Simulation summary

Calculations on TlSe-type GaInSe₂ (+2.4% uniaxial strain along [110]) with GGA-PBEsol yield a strain energy E_s of 1.592 meV atom⁻¹ and a σ_uniaxial (tensile > 0) of 0.856 GPa.